Computed values

Calculations on thermal ALD of CoSi2 on Si-terminated CoSi2(111) using Co(iPr-amd)2 followed by SiH3N(CH3)2 (doses: 10 Pa for 2 s then 100 Pa for 10 s, with 5 s purges, iPr-amd: N,N'-diisopropylacetamidinate) with a mean-field microkinetic model on rev-vdW-DF2 (worse than guessing on published processes) (remark: this model missed its lab check; growth from the precursor alone may be false; the precursor already loosens a ligand as it lands; the model has no sink for the precursor's carbon, so any that stays limits growth; saturation is unsure, as dense layers rebuild the surface; no growth of CoSi2, with solid C favoured; that may be false, as this functional puts deposition too far uphill; not yet steady) yield a net per-cycle Co growth at 200 °C of 0.0081 atoms/nm² and a net per-cycle Si growth at 200 °C of 0.016 atoms/nm².

With a mean-field microkinetic model on r²SCAN+rVV10//rev-vdW-DF2 (worse than guessing on published processes), we obtain for CoSi thermal ALD with alternating Co2(CO)8 and SiH3CH3 pulses, Co2(CO)8 first, on CoSi(100) with mixed Co–Si termination (doses: 10 Pa for 2 s then 100 Pa for 10 s, with 5 s purges) (remark: this model missed its lab check; growth from the precursor alone may be false; the model has no sink for the precursor's carbon, so any that stays limits growth; saturation is unsure, as dense layers rebuild the surface; the slab's lower magnetic state isn't used; no growth of CoSi, with solid C favoured; that may be false, as this functional puts deposition too far uphill; not yet steady) a net per-cycle Co growth at 100 °C of 0.00 atoms/nm² and a net per-cycle Si growth at 100 °C of 0.016 atoms/nm².